Computed values

[one-shot HSE06 on r2SCAN+rVV10 orbitals and geometries] freestanding ZrO2 membrane with (010) faces and 6 cation layers, derived from the monoclinic P21/c polymorph, 2 O replaced by NH on each surface per 27 Å² cell (remark: this method missed its lab check; sensitive to the arrangement of H; the k-mesh can miss a band edge): IE from the bulk valence band edge (two-face mean) = 6.67 eV
[DFT-r2SCAN] (21-31) twin boundary in hcp ruthenium containing boron impurities, interstitial, 3.21 solute atoms/nm²: minimum B-Ru internuclear distance = 2.11 Å, Bader charge of the B solute = -0.18 e, segregation-induced normal expansion of the grain boundary, relative to the undecorated boundary = 0.15 Å
[rev-vdW-DF2//r2SCAN+rVV10] bare Cu(111), reaction Hf(NMe2)4 → C8H23HfN4* + H* (by C-H scission; Hf(NMe2)4 = tetrakis(dimethylamido)hafnium) at a full inhibitor layer of thiophene (bound by thiophene → C4H3S* + ½ H2; 4.7 per nm²), less one molecule per cell,, 1.48 nm² cell (remark: not checked against measurements): ΔE‡ relative to the separated reactants = 0.54 eV, surface reaction barrier starting from the adsorbed state = 1.24 eV
[HSE06 ΔSCF on r2SCAN+rVV10 geometries] (101) surface of α-cristobalite SiO2 with a single-silanol density of 4.9 nm⁻², Al atom (bonded to 3 O, and to O of the surface) of intact adsorbed Al(OMe)3, adsorption density 0.61 nm⁻² (remark: not checked against measurements): core-level Al 2p3/2 binding-energy shift (relative to Al bonded to 3 O in gaseous Al(OMe)3) = -0.62 eV
[rev-vdW-DF2] Ti(CH3NCH2)(N(CH3)2)3 adsorbed on Al-terminated γ-TiAl(110) (remark: this method missed its lab check): energy of formation from Ti(s), CH4(g), NH3(g) and H2(g) = 4.41 eV
[transition-state theory on r2SCAN+rVV10] a-C:H (36 at.% H, C96H54), reaction C=C + H2O → C(OH)-CH of one molecule with one C=C bond, at one 1.35 Å bond picked for a low transition state, with the attacked C bonded to 3 C, and the double bond's other C to 3 C at angles of 109° and 115° to the bond (remark: not checked against measurements; the glass is a bond-switching model; no tunnelling or back reaction): base-10 logarithm of the ZPE-inclusive rate prefactor in s⁻¹ at 900 °C = 13.1
[PBEsol + Boltzmann transport with a constant mean free path] LiPtGa2 [No. 225], r²SCAN geometry (remark: the same calculation in r2SCAN missed its lab check): 295 K Hall concentration (unsigned, from the mean Hall coefficient) = 3.37 ×10²² cm⁻³, Hall mobility per nm of mean free path at 295 K = 1.67 cm² V⁻¹ s⁻¹
[LAK on r2SCAN geometries] low-density amorphous InGaZnO4 (5.53 g/cm³), O atom (bonded to 2 In, 1 Ga and 1 Zn; to 1 In, 1 Ga and 1 Zn without the defect; 3.11 Å from the defect) at an O vacancy holding one H (charge +1; as H on metal; the missing O was bonded to 2 In and 1 Ga; nearest metals In at 2.0 Å, In at 2.2 Å, Ga at 2.9 Å, Ga at 3.1 Å and Zn at 3.2 Å) (remark: such values missed their lab check; a learned potential made the glass): ¹⁷O QCC (C_Q) = 4.49 MHz
[transition-state theory on rev-vdW-DF2//r2SCAN+rVV10 (no better than guessing on published processes)] pair of bare Ru(0001) and, as its reference, amorphous SiO2 with 4.1 OH/nm², initial uptake of MoCl5 after the inhibitor acetylacetone (enol) (100 Pa; a layer with a one-molecule gap in each cell wherever it stays), 10 Pa precursor partial pressure (remark: this method missed its lab check on sticking probabilities; first steps on ideal surfaces, not a film's selectivity; one patch of a glass that a learned potential made; the slab has a lower form; this approach missed its lab check on selectivity; uptake on Ru(0001) may be too high; uptake on SiO2 may be too low): log10 of the Ru(0001)/SiO2 uptake rate ratio at 250 °C = 2.0, log10 of the Ru(0001)/SiO2 uptake rate ratio at 400 °C = 2.5, log10 of the Ru(0001)/SiO2 uptake rate ratio at 550 °C = 2.8
[DFT-r2SCAN] 4H-silicon carbide [No. 186], iron interstitial defect (remark: this charge state isn't settled): iron Bader net charge at a total defect charge of +1 = 0.41 e
[r2SCAN-D4/SMD//B3LYP-D4] Ti-O hydrolysis step in acidic wet etching of TiO2 (modeled by the Ti(OH)2F-OTi(OH)3 cluster) with aqueous H3O⁺, extra explicit H2O: 3, etchant: 1 mol/L, reaction type: hydrolysis (remark: this method missed its lab check; the metal has fewer neighbors than in many solids, so may react far more easily than its film; the metal may hold too few waters; ωB97M-V's barriers on metals are below measured ones; forms with a further bridge, which can be much lower, were left out): free energy of activation ΔG_act (25 °C, max. rise from reactants or any prior minimum) = 33.8 kJ/mol, log10 of the Eyring rate constant per bond (s⁻¹) at 25 °C and 1 M etchant = 6.9
[RPBE//rev-vdW-DF2] MoOF3* → MoOF2* + F* on Mo(110) precovered with 10.7 O/nm², cell cross-section 1.12 nm^2 (remark: the layer rearranges into a higher form than its reference, and a lower one may exist; the layer has a lower arrangement that the search missed): transition-state energy relative to the adsorbed reactant = 0.95 eV
[DD-r2SCAN] sapphire (aluminum oxide), iridium at the aluminum position, net spin moment: 1 μB for charge +1, 0 μB for charge 0 (remark: such values missed their lab check): Franck–Condon energy E_FC in final charge state +1, from the ground-state geometry of initial charge state 0 = 1.05 eV, Huang-Rhys parameter for charge state +1, from the relaxed geometry of charge state 0 = 12, effective phonon energy ħΩ in charge state +1, along the +1/0 configuration coordinate = 83 meV, Franck–Condon energy E_FC in final charge state 0, from the ground-state geometry of initial charge state +1 = 1.05 eV, Huang-Rhys parameter for charge state 0, from the relaxed geometry of charge state +1 = 12, effective phonon energy ħΩ in charge state 0, along the +1/0 configuration coordinate = 82 meV
[transition-state theory on rev-vdW-DF2//r2SCAN+rVV10] silicon (100) surface, 2×1 dimer reconstruction, with one hydrogen atom on each dimer atom, reaction Si-H* + Hf(NMe2)4 → Si-NMe2* + HfH(NMe2)3 (Hf(NMe2)4 = tetrakis(dimethylamido)hafnium) at a full inhibitor layer of butylphosphonic acid (bound by BuPO3H2 + H* → PC4H10O3* + H2; 5.1 per nm²), in-plane cell area 1.18 nm², pressure of the gas 10 Pa (remark: not checked against measurements; a surface atom is drawn up, over an unknown barrier; from a constrained structure, not a true saddle; other bonds change too; with estimated vibrations): lg(k/s⁻¹) for the reaction starting from the adsorbed state, 250 °C = -45.1
[PBEsol on HSE06 geometries] bixbyite indium(III) oxide [No. 206], nitrogen at the oxygen position, q = +3, S = 1, approximate C1 symmetry: spin population summed over all In atoms = 0.07 electrons, spin population summed over all N atoms = 1.12 electrons, spin population summed over all O atoms = 0.81 electrons
[rev-vdW-DF2//r2SCAN+rVV10] pristine TiN(100), (1-ethyl-1,4-cyclohexadiene)(ethylbenzene)ruthenium adsorbed on a full inhibitor layer of butanethiol (bound by BuSH → C4H9S* + ½ H2; 5.6 per nm²), simulation cell cross-section 1.78 nm² (remark: not checked against measurements; the reference layer relaxed to a lower form): molecular adsorption energy (negative if bound) = -0.47 eV
[DFT (LDA)] m-phase HfO2 with P21/c symmetry, σ_ij = 0 for all components (remark: not checked against measurements): energy above the polar orthorhombic phase (Pca2_1) = -49.6 meV per formula unit
[rev-vdW-DF2] lone Rh adatom on the bare (001) facet of tetragonal W2N (isotypic with β-Mo2N) (remark: the surface is metastable, as it has a lower form): distance to the closest W atom at the energetically most favorable site = 2.63 Å, adsorption height at the most stable site, measured from the clean surface's topmost atom = 1.43 Å, QTAIM (Bader) charge at the minimum-energy site = -0.59 e, adatom spin moment magnitude (Hirshfeld) at the preferred adsorption site = 0.00 μB
[transition-state theory with Eckart tunneling on ωB97M-V//ωB97X-D3(BJ)] reaction of AlH(CH3)2 with HI to form AlH(CH3)I and CH4 in the gas phase (remark: this method missed its lab check on rates): log10 of the bimolecular rate constant in cm³/(molecule·s) at 100 °C (high-pressure limit) = -15.1, log10 of the bimolecular rate constant in cm³/(molecule·s) at 200 °C (high-pressure limit) = -14.6, log10 of the bimolecular rate constant in cm³/(molecule·s) at 300 °C (high-pressure limit) = -14.3, log10 of the bimolecular rate constant in cm³/(molecule·s) at 400 °C (high-pressure limit) = -14.0
[rev-vdW-DF2] β-phase Si3N4 (0001) surface with areal densities of 6.0 NH2/nm² and 6.0 NH/nm², band of the symmetric C-H stretch of CH3 bonded to Si (3 modes per cell) at the reacting site after the step N-H* + SiMe3Cl → N-SiMe3* + HCl, supercell cross-section 1.5 nm² (remark: the product may have lower forms): mean bond distance of the stretching bonds = 1.104 Å
[DFT (LDA)] zinc blende ZnO with Mg on 4.17% of the cation sites, stress-free, one quasi-random Zn46Mg2O48 cell (remark: not checked against measurements): lattice parameter a = 4.492 Å
[dielectric-dependent range-separated hybrid r2SCAN] Co-for-W substitution in a freestanding 2H-phase WS2 monolayer: q at E_F = E_VBM + E_g/2 = 0.00 e, most positive thermodynamically stable charge = 1 e, minimum stable charge state = -2 e
[rev-vdW-DF2] interstitial O in the subsurface of Al-terminated θ-CuAl2(001), 1.4 O/nm², most stable site at depth ≤ 2.15 Å (remark: this method missed its lab check on pure metals): E_abs (O reference: H2O(g) − H2(g), exothermic if < 0) = -1.40 eV, energy relative to the O adatom = 0.71 eV
[HSE06 on r2SCAN geometries] amorphous In-Ga-Zn oxide (In:Ga:Zn = 2:1:1), Zn atom (bonded to 4 O; 3.53 Å from the defect) at an O vacancy holding one H (charge +1; as H on metal; the missing O was bonded to 1 In, 1 Ga and 1 Zn; nearest metals Ga at 1.8 Å, In at 2.3 Å, Zn at 2.6 Å, Ga at 3.3 Å and Zn at 3.5 Å) (remark: such values missed their lab check; a learned potential made the glass): ⁶⁷Zn quadrupole coupling constant (C_Q) = -40.5 MHz